rev-vdW-DF2//r2SCAN+rVV10 gives MoCl5 adsorbed on a full inhibitor layer of bis(dimethylamino)dimethylsilane (bound by SiMe2(NMe2)2 + H* → SiC4H12N* + C2H7N; 2.1 per nm²) on amorphous SiO2 with 4.1 OH per nm² (1.45 nm² cell) (remark: not checked against measurements; one patch of a glass that a learned potential made; the slab has a lower form) an adsorption energy of the intact molecule, negative when bound of -0.85 eV.